Computed values

| compound | system | functional | remark | result |
|---|---|---|---|---|
| the reaction BH2Br* → BH2* + Br* on Mo(111) | - | harmonic transition-state theory on rev-vdW-DF2 | this method missed its lab check on barriers; no saddle, as the path falls straight to the products; a reactant or product has no intact minimum | log10 of the reverse reaction rate per site in s⁻¹ at unit coverages and 300 °C -2.5 |
| SiClF3* → SiClF2* + F* on the Si-terminated (10-11) surface of hexagonal MoSi2 | - | harmonic transition-state theory on RPBE//rev-vdW-DF2 | - | log10 of the reverse reaction rate per site in s⁻¹ at unit coverages and 300 °C 3.4; log10 of the reaction probability per gas-surface collision at 300 °C -15.1 |
| surface reaction RhF6_ads → RhF5_ads + F_ads on single-crystal Rh(111) | - | harmonic transition-state theory on r²SCAN+rVV10//rev-vdW-DF2 | the same calculation in rev-vdW-DF2 missed its lab check on barriers; the slab's lower magnetic state isn't used | log10 of the reverse reaction rate per site in s⁻¹ at unit coverages and 300 °C -2.0; log10 of the reaction probability per gas-surface collision at 300 °C 0.0 |
| reaction Ru(cyclo[C(CHCH3)CHCHCHCH])(dmpd)* → Ru(dmpd)* + cyclo[C(CHCH3)CHCHCHCH]* on Ru(10-11) | dmpd: 2,4-dimethylpentadienyl | harmonic transition-state theory on optB88-vdW//rev-vdW-DF2 | the same calculation in rev-vdW-DF2 missed its lab check on barriers; the barrier may be too low, as DFT didn't follow the whole path; the saddle is mainly another motion than the bond's breaking | log10 of the reverse reaction rate per site in s⁻¹ at unit coverages and 300 °C 1.0 |
| *SiH3SiH → *SiH3 + *SiH on the Si-terminated (110) facet of Mo3Si | - | harmonic transition-state theory on RPBE//rev-vdW-DF2 | - | log10 of the reverse reaction rate per site in s⁻¹ at unit coverages and 300 °C 7.8 |
| reaction Mo((CH3)3CN)(NH2)* → Mo((CH3)3CNH)(NH)* on Mo/N-terminated β-Mo2N(001) | - | harmonic transition-state theory on RPBE//rev-vdW-DF2 | a much lower path may exist | log10 k_r (s⁻¹) for the reverse reaction at 300 °C -4.9 |